DFT results

Q: What does r2SCAN+rVV10 give for AsNaZn (F4̄3m, no. 216)?
A: The mass density is 4.50 g cm⁻³ and the cohesive energy is 2.34 eV atom⁻¹.

Task: estimate the DFT (PBE) result for MgAs2O6 (P-31m).
Answer: mass density 4.79 g cm⁻³ and cohesive energy 4.48 eV atom⁻¹

Task: estimate the r2SCAN meta-GGA result for NaS₃Ta (C2/m, no. 12).
Answer: mass density 4.36 g cm⁻³, energy relative to the most stable decomposition products 14 meV/atom and cohesive energy 4.78 eV atom⁻¹

Q: What does r2SCAN+rVV10 give for ZnGaAsTe (Pmn21)?
A: The mass density is 5.57 g cm⁻³ and the cohesive energy is 3.02 eV atom⁻¹.